Computed values

At the DD-r2SCAN level, the Ag$_{\mathrm{Si}}$ defect in 3C-SiC (space group F$\bar{4}$3m) (lowest-energy configuration for each charge state) (remark: not checked against measurements) shows a ΔV$_{rel}$ (q = +1, E$_F$ = E$_V$) of 8.1 Å³, a relaxation volume of the defect with charge +1, electron chemical potential at the CBM of 7.8 Å³, a dΔE_f/dε for (001) in-plane biaxial strain (positive in tension), q = +1, ε$_F$ = 0 at the VBM of -160 meV/%, a minimum ∂E$_{form}$/∂ε over orientations, uniaxial tension along [110] with lateral relaxation, charge state +1, Fermi level at E$_v$ of -109 meV/% and a formation energy change per unit tensile strain under [110] uniaxial stress, highest value over orientations, q = +1, E$_F$ at the valence band maximum of -61 meV/%.

At the hybrid DFT (HSE06) level, the C$_{\mathrm{Al}}$–Zn$_{\mathrm{Al}}$ center in sapphire (Al$_2$O$_3$) (lowest-energy configuration for each charge state) (remark: not checked against measurements) shows a ΔV$_{rel}$ (q = -1, E$_F$ = E$_V$) of 5.2 Å³ and a relaxation volume of the defect with charge -1, electron chemical potential at the CBM of -3.0 Å³.